Formula & Space group & Method & Mean Bader charge (La) [e] & Mean Bader charge (V) [e] & Mean Bader charge (O) [e] & Mean Bader charge (Se) [e] \\
\hline
LaVOSe$_{2}$ & C2/m & r²SCAN & 2.00 & 1.51 & -1.33 & -1.09 \\